Simulation summary

Q: What does HSE06 on r²SCAN geometries give for the 96 O atoms in a-InGaZnO4 (low density, 5.53 g/cc) (defect-free, melt-quenched sample 4) (remark: such values missed their lab check; a learned potential made the glass)?
A: The mean absolute ¹⁷O NQCC (C_Q) over all O nuclei is 4.18 MHz, the average absolute ¹⁷O NQCC (C_Q) across the 60 sites bonded to 3 metal cations is 5.01 MHz and the average absolute ¹⁷O NQCC (C_Q) across the 33 sites bonded to 4 metal cations is 2.74 MHz.